crystal; system; theory; remark; harmonic wavenumber [1/cm]
α-cristobalite SiO2(101) slab bearing 4.9 single silanols (≡Si-OH) per square nanometer of surface; "band of the Si-O stretch of O bonded to B and Si (mixed with the B-O stretch of OH bonded to B and Hf; one mode per cell) at the reacting site after the step B-O-H* + HfCl4 → B-O-HfCl3* + HCl (earlier: BCl3 binds at O-H and loses Cl as HCl, then H2O replaces the grafted group's Cl with OH, releasing HCl (twice)), simulation cell of 1.6 nm²"; GGA-PBEsol; "such values missed their lab check in r2SCAN+rVV10; the product may have lower forms"; 1048